DFT results

* V2AgTlO6 (space group C2/c): HSE06 hybrid DFT theoretical E_gap 3.90 eV
* InRb2Ge4As7 (space group Cm): DD-RSH-CAM with spin-orbit coupling theoretical E_gap 1.00 eV